(0001)-oriented β-Si3N4 with surface concentrations of 6.0 × 10¹⁴ NH2/cm² and 6.0 × 10¹⁴ NH/cm², surface N atom (bonded to 2 H, and to N of the adsorbate; accepting an H bond from N; 0.7 Å above the adsorbate-free surface's top heavy atom) beside reacted NH (turned into H3N2 (with NH2 from the slab, on Si)), adsorbed at an areal density of 0.67/nm² by r2SCAN+rVV10 (remark: other products may be lower) -> shortest bond length N-H 1.01 Å, longest bond length N-H 1.02 Å, bond length N-N (to the adsorbate) 1.43 Å, hydrogen-bond length from H to its acceptor (accepted from N) 1.98 Å
NbC [Fm-3m, no. 225], Ru diffusion via vacancies, on the C sublattice, in a pair with one C vacancy by r²SCAN (remark: not checked against measurements; activation energies built on it missed their lab check) -> migration barrier (in all three dimensions) 2.45 eV, top of the highest hop in which the guest moves (above the lowest guest-vacancy pair) 1.12 eV
gas-phase reaction BH2(OtBu) → BH2 + OtBu by ωB97M(2)//PBE0-D3(BJ) (remark: not checked against measurements) -> bond dissociation enthalpy at 298 K 592.0 kJ/mol
layer of Me-amd* on Rh(111), 1.57 nm² cell, Me-amd: N,N'-dimethylacetamidinate by rev-vdW-DF2 (remark: a forced packing, past saturation) -> work function (4.5 per nm²) 2.83 eV, mean Bader charge per adsorbate (4.5 per nm²) -0.39 e
anatase-phase TiO2 with 2 Nd substituted for Ti and 1 O atom removed in a cell of 12 formula units, space group P1, lowest-energy configuration sampled, fully relaxed at zero pressure, a ≤ b in the parent anatase frame, single domain, strain held fixed, 0 K by GGA-PBEsol (remark: the same calculation in r2SCAN+rVV10 missed its lab check; the anatase cell is partly reconstructed) -> mean static permittivity 28.1, static permittivity along a 35.5, static permittivity along b 27.0, static permittivity along c 21.8
amorphous InGaO_x (In/Ga = 1/2), In atom (with a share of the trapped electrons; neighbours O at 2.11, 2.17, 2.19, 2.24 and 2.27 Å; nearest metal In at 2.75 Å; 6.0 Å from the defect) at an O vacancy holding one H (charge -1; as H on metal; the missing O was bonded to 4 Ga; nearest metals Ga at 1.7 Å, Ga at 2.0 Å, Ga at 2.2 Å, Ga at 2.2 Å and Ga at 3.3 Å) by r²SCAN (remark: a learned potential made the glass; it may ionize in a larger cell; metals trap two of the electrons, and in HSE06 such forms are almost never as stable as charge +1) -> gain of s electrons in the atom's sphere (relative to the same atom without the defect) 0.06
amorphous SiO2 with 4.1 OH/nm², reaction [C2H3O2]* + Hf(MeCp)2Me(OMe) → Me* + [C2H3O2]Hf(MeCp)2(OMe) (Hf(MeCp)2Me(OMe) = methoxo(methyl)bis(methylcyclopentadienyl)hafnium) at a full inhibitor layer of acetic acid (bound by AcOH + OH* → C2H3O2* + H2O; 3.4 per nm²), less one molecule per cell,, in-plane cell area 1.45 nm², pressure of the gas 10 Pa by transition-state theory on HSE06-D3(BJ)//r2SCAN+rVV10 (remark: not checked against measurements; an unconfirmed saddle; one patch of a glass that a learned potential made; the separated products may be too high; the slab has a lower form; with estimated vibrations) -> log10 of the net rate per site in s⁻¹, ignoring competing reactions (150 °C) -15.8, log10 of the net rate per site in s⁻¹, ignoring competing reactions (250 °C) -13.2, log10 of the net rate per site in s⁻¹, ignoring competing reactions (350 °C) -11.4
Sc2Pt [Pnma, no. 62], after r2SCAN structural relaxation, unit cell with b < a < c by r2SCAN + Boltzmann transport with a constant mean free path (remark: this method missed its lab check; the bands' parts of the mean Hall coefficient nearly cancel, so unequal scattering could change even its sign; so anisotropic that a polycrystal's value can lie far from the mean) -> ordinary weak-field Hall coefficient at 295 K (negative if electron-like) (field along a) -2.33 ×10⁻¹⁰ m³/C, ordinary weak-field Hall coefficient at 295 K (negative if electron-like) (field along b) 0.774 ×10⁻¹⁰ m³/C, ordinary weak-field Hall coefficient at 295 K (negative if electron-like) (field along c) 2.94 ×10⁻¹⁰ m³/C, ordinary weak-field Hall coefficient at 295 K (negative if electron-like) (averaged over directions) 0.458 ×10⁻¹⁰ m³/C
NaGe6As6 [C2/m, no. 12], relaxed using the r2SCAN functional, b the shortest axis and a the longest by HSE -> product ρλ of resistivity and mean free path (constant mean free path, from the conductivity's mean over directions) 36.7 ×10⁻¹⁶ Ω m²
hydroxylated (-111) surface of monoclinic HfO2 (2.3 terminal OH/nm², 2.3 bridging OH/nm², 2.3 H2O/nm²), O atom (in C2H3O2; bonded to C, and to Hf of the surface) of reacted acetic acid (split into C2H3O2 (on Hf) and H (on O)), adsorbed at an areal density of 0.76/nm² by PBEsol ΔSCF on r2SCAN+rVV10 geometries (remark: not checked against measurements; other products may be lower) -> core-level O 1s binding-energy shift (relative to O bonded to C in gaseous AcOH) -1.58 eV
4H-SiC, antisite C on the Si sublattice next to a native C interstitial, 4H host, defect with charge +1 and Cs point-group symmetry by r²SCAN -> bond length C-C (the shortest at the defect) 1.401 Å, net spin moment 1 μB
cubic In2O3, H in an interstitial position next to a native O interstitial, charge +1, C1 symmetry, local vibrational mode: the 4th highest of 4, mainly a stretch of O-O by r²SCAN -> share of the mode's kinetic energy (on the defect's O) 0.49, share of the mode's kinetic energy (on an O 1.48 Å from the defect's O) 0.49, angle of the motion from a ⟨110⟩ direction (for the defect's O) 22 degrees
tolbachite (CuCl2) by RPBE//rev-vdW-DF2 (remark: not checked against measurements; open d shells are described poorly without a U) -> harmonic free energy of formation at 200 °C (from solid Cu and Cl2 gas at 1 bar) -0.213 eV/atom, harmonic free energy of formation at 300 °C (from solid Cu and Cl2 gas at 1 bar) -0.164 eV/atom, harmonic free energy of formation at 400 °C (from solid Cu and Cl2 gas at 1 bar) -0.117 eV/atom
amorphous In-Ga-Zn oxide (In:Ga:Zn = 1:2:1), O atom (bonded to 1 In and 3 Ga at 1.85 to 2.61 Å), defect-free, quenched sample 1 by r2SCAN with semicore states (remark: such values missed their lab check; a learned potential made the glass) -> quadrupole coupling C_Q of ¹⁷O 4.40 MHz
interstitial O at the tetragonal WSi2(110)/N-terminated TiN(111) interface, solute coverage 1 atom per 0.71 nm², 4:9 coincidence cell, 0.2° rotation, TiN strained 1.2% and 0.4% by r²SCAN (remark: this method missed its lab check; an idealized interface, with no sites tried inside the TiN) -> Rice-Wang change in the work of separation per solute atom (negative if embrittling) (solute on the TiN fracture surface) 2.09 eV, change in the work of separation per area (solute on the TiN fracture surface) 0.47 J/m²
H_i near the SiO2/GaN interfaces (polar faces of GaN), within amorphous SiO2, 0.1 Å from interface 2, where it meets the (000-1) nitrogen face of GaN, attached to 1 N at charge +1 versus 1 Si at charge -1 by r²SCAN (remark: one site in one model; one charge is only metastable; the same calculation in HSE06 missed its lab check) -> transition level above valence band of GaN (+1/-1) 2.77 eV
a free-standing (110) film of 6 cation layers cut from tetragonal (P42/nmc) Hf0.5Zr0.5O2, indexed on a 3.6 × 3.6 × 5.2 Å cell, Hf and Zr in alternate planes, with 3 H2O taken up on each face per 26 Å² cell by HSE06 on r2SCAN+rVV10 geometries (remark: not checked against measurements; some molecules are loosely bound and turn easily; sensitive to the arrangement of H) -> magnitude of the difference between its faces' vacuum levels 0.32 eV, change in ionisation energy from the bare film (from the bulk band edge, mean of both faces) -1.97 eV
wurtzite GaN with Mg on 6.25% of the cation sites and Mo on 2.08% of the cation sites, stress-free, one quasi-random Ga44Mg3MoN48 cell by HSE (remark: not checked against measurements) -> lattice constant a 3.202 Å, lattice constant c 5.188 Å
B impurity at the coincidence interface of (111)-oriented Ir and (0001)-oriented Ti, solute coverage 1 atom per 1.02 nm², 16:13 coincidence cell, 13.9° rotation, Ti strained 2.7% and 2.7% by r²SCAN (remark: this method missed its lab check; an idealized interface, with no sites tried inside the Ti; the interface's composition is only metastable; the conductor would break within itself first) -> Rice-Wang change in the work of separation per solute atom (negative if embrittling) (solute on the Ir fracture surface) 0.03 eV, change in the work of separation per area (solute on the Ir fracture surface) 0.00 J/m²
Si dangling bond backed by two Si and one Ge near the SiO2/Si0.5Ge0.5(001) interface, with the Si0.5Ge0.5 strained to Si, 0.8 Å into the Si0.5Ge0.5 from interface 2, total charge 0, reaction: Si• + H2 → Si-H + H by r2SCAN+rVV10 + transition-state theory with a kT/h prefactor (remark: one path at one site in one model; the released atom ends up bonded, not free; the same calculation in HSE06 missed its lab check) -> log10 of the zero-point-corrected forward rate per second (at 125 °C) 1.3, log10 of the zero-point-corrected forward rate per second (at 400 °C) 6.3
dissociative electron capture by gaseous CHCl to give CH⁻ and atomic chlorine by ωB97M-V//ωB97X-D3(BJ) (remark: not checked against measurements; a ground state's spin is unsure) -> thermochemical threshold energy at 0 K 2.86 eV
hydroxyl-covered (0001) face of alpha-Al2O3 with 15.3 bridged OH groups/nm², band of the bend of OH bonded to two Al and Hf (the 2nd highest in wavenumber of 3 such; one mode per cell) at the reacting site after the step O-H* + Hf(MeCp)2Me(OMe) → O-Hf(MeCp)2(OMe)* + CH4, cell area 1.4 nm² by GGA-PBEsol (remark: not checked against measurements; the product may have lower forms) -> infrared intensity (per cell, field normal to the surface) 24 km/mol
P-doped amorphous SiO2 (PSG) with eight Si atoms for every P atom (simulation cell Si32P4O74), one HCl molecule, transition state at the bottleneck of one cell, in a ring of 9 Si, 1 P and 10 O atoms, centered 2.14 Å from the nearest atom of the unperturbed glass, shortest contact H–O 2.06 Å by r2SCAN+rVV10 (remark: the glass is a bond-switching model; for the intact gas, which may also react with the glass; a lower path may be missing) -> harmonic wavenumber of the guest with the glass held still (highest mode) 2880 cm-1, harmonic wavenumber of the guest with the glass held still (2nd highest mode) 410 cm-1, harmonic wavenumber of the guest with the glass held still (3rd highest mode) 250 cm-1, harmonic wavenumber of the guest with the glass held still (4th highest mode) 190 cm-1, harmonic wavenumber of the guest with the glass held still (5th highest mode) 110 cm-1
Zn/Si co-substituted wurtzite AlN with cation-site fractions of 8.33% Zn and 8.33% Si, (0001)-oriented film at -3% biaxial strain, single Al40Zn4Si4N48 special quasirandom structure, monodomain by r2SCAN+rVV10 (remark: this method missed its lab check) -> piezoelectric constant d33,f of a clamped film (along its normal) 1.97 pm/V
c-Si, substitutional B next to substitutional Sb, most stable configuration of each charge state by r²SCAN -> relaxation volume (charge 0) -5.5 Å³, slope of the formation energy with tensile biaxial strain in the (001) plane (charge 0) 42 meV/%, slope of the formation energy with tensile strain under uniaxial stress along [110] (charge 0, minimum over orientations) 15 meV/%, slope of the formation energy with tensile strain under uniaxial stress along [110] (charge 0, maximum over orientations) 25 meV/%
amorphous InGaZnO4 (cooled at 270 K/ps), O atom (bonded to 1 In, 1 Ga and 1 Zn; 3.83 Å from the defect) (the higher in shift of 2 such) at an O vacancy (charge +2; the missing O was bonded to 2 In and 1 Zn; nearest metals Zn at 2.0 Å, In at 2.5 Å, In at 2.6 Å, Zn at 2.8 Å and Zn at 3.0 Å) by r²SCAN (remark: not checked against measurements; a learned potential made the glass; includes a lasting rearrangement of the glass; without the cell's charged background, about 0.2 eV higher per unit of positive charge; with the core hole its sign may differ) -> initial-state O 1s binding-energy shift (relative to its element's mean in the defect-free film) -0.24 eV, initial-state O 1s binding-energy shift (relative to the same atom without the defect) -0.41 eV
electron-impact cracking of CH2=NH gas to HCNH⁺ + H + 2e⁻, parent molecule: methanimine by CCSD(T)//ωB97X-D3(BJ) -> thermochemical threshold energy at 0 K 11.08 eV
the reaction SiH3OCH(CH2N(CH3)2)(CH3)* → SiH2OCH(CH2N(CH3)2)(CH3)* + H* on Cu(111) by RPBE//rev-vdW-DF2 (remark: it probably has a faster way to split; DFT didn't follow the whole path) -> energy of the transition state relative to the gas-phase reactant 0.87 eV
gaseous CoCl(CO), name: carbonylchlorocobalt by ωB97M-V//ωB97X-D3(BJ) (remark: not checked against measurements) -> vertical ionization energy 9.24 eV, adiabatic ionization energy 8.76 eV
heavily doped SiGe (F-43m) with 3.12% substitution of Ge by Pb ([Pb] = 7.3×10²⁰ cm⁻³), ordered alloy supercell, periodic charge-neutral doping, pristine r2SCAN lattice constants, SOC not included by HSE06 on r2SCAN geometries (remark: not checked against measurements) -> number of free carriers per dopant in the host's bands 0.00, computed band gap of the undoped host 1.091 eV, computed gap between the doped cell's filled and empty bands (at the sampled k-points) 1.034 eV
nitrogen-containing SiO2 on the (001) surface of silicon, Si atom (bonded to 1 H at 1.51 Å, 1 O at 1.64 Å and 2 Si at 2.34 Å; bonded to the added H; 1.3 Å into the Si from the interface) at a regular Si-Si bond with added 2 H (charge 0; 1.3 Å into the Si from the interface) in a stack by HSE (remark: one small model of the interface) -> intrinsic-atomic-orbital (IAO) charge of Si (ground state) 0.70 e
orthorhombic antipolar Hf0.5Zr0.5O2 (space group No. 61, Pbca) containing yttrium on 6.25% of its cation sites and charge-balancing oxygen vacancies on 1.56% of its O sites, polar-phase (111) in-plane lattice, ε∥ = -1%, this phase in its lowest-energy epitaxial orientation, single quasirandom Hf15Zr15Y2O63 supercell by r2SCAN+rVV10 -> mean Bader charge of Y 2.23 e, mean Bader charge of Hf 2.73 e, mean Bader charge of Zr 2.68 e, mean Bader charge of O -1.36 e